Calculated properties

Compound; Space group; Functional; Result
Fe2CuBe2Al; #123; r2SCAN meta-GGA; energy of formation -0.13 eV/atom
Sc2FeNi4AlB2; #127; r2SCAN meta-GGA; "largest atomic moment 0.83 μB; magnetisation 0.00 T; size of the spin polarisation at Fermi level 0.00 %; lead of parallel spins over the best other order -4 meV per magnetic atom"
Cs2AgScF6; Fm-3m; HSE06 hybrid DFT; calculated least direct gap 5.97 eV
CsVWO6; #9; HSE06 hybrid DFT; net moment 0.00 μB/atom
YFe3Si2; #194; r2SCAN meta-GGA; "gain of a spin spiral over the lowest collinear order 0.0 meV per magnetic atom; twist of the spin spiral 0 ° per nm; angle from collinear of the spiral's nearest spins that turn 0.00 °"
GeSi2Te3; #160; optB86b-vdW; volume 27.2 Å³/atom
LaMoN3; #15; DFT (PBEsol); net moment 0.00 μB/atom
ordered LaBeGe0.5Si0.5; #187; r2SCAN meta-GGA; volume 20.6 Å³/atom